Q: What does r2SCAN give for an In atom (bonded to 4 O and 1 H; to 5 O without the defect; 1.92 Å from the defect) at an O vacancy holding one H (charge -1; as H on metal; the missing O was bonded to 3 In and 1 Ga; nearest metals Zn at 1.4 Å, In at 1.8 Å, In at 2.3 Å, Ga at 3.0 Å and Ga at 3.5 Å) in low-density non-crystalline InGaZnO₄ (mass density 5.53 g/cm³) (remark: such values missed their lab check, which had only other elements; a learned potential made the glass; metals trap two of the electrons, and in HSE06 such forms are almost never as stable as charge +1; includes a lasting rearrangement of the glass; the sign means little, as η is near 1)?
A: The ¹¹⁵In quadrupolar coupling constant C_Q is 235 MHz and the quadrupolar asymmetry is 0.92.